Calculated properties

C14 Laves phase Cr<sub>2</sub>Ti, (0001) in-plane biaxial strain of -2%; PBEsol+DMFT; calculated VBM–CBM gap: 0.00 eV
PbZnCu<sub>4</sub> [P-1]; SOGGA11; density of electronic states g(E) within roughly 0.2 eV on either side of the Fermi level: 0.291 states/eV per atom
Pt5SSe8Te [P3m1]; r²SCAN+D3(BJ) (remark: doubtful); c: 26.00 Å
TiZrSrBaO<sub>6</sub> [F-43m]; DFT-PBEsol (remark: doubtful); hole effective mass (harmonic mean over directions): 1.189 m0
NiMn<sub>5</sub> [Amm2], +1% uniaxial strain parallel to [010]; DFT-PBEsol; V/N: 10.4 Å^3/atom
ordered In0.5Ga0.25Al0.25Sb0.5As0.5 [Cm], under uniaxial strain of -0.8% in the [001] direction; PET-OMat-S+D3(BJ) (machine-learned potential); V/N: 28.5 Å^3/atom
CrW<sub>4</sub>NbTiTa [R-3m], R-3m ordered phase, 0% dissimilar pairs; DFT (LDA); density of electronic states g(E) within roughly 0.4 eV on either side of the Fermi level: 0.835 states/eV per atom
Al<sub>2</sub>CoIr<sub>2</sub>MoTi<sub>2</sub> [P-4m2]; DFT-PBEsol; frequency of the lowest Γ-point optical mode (negative values denote imaginary frequencies): 112.6 cm-1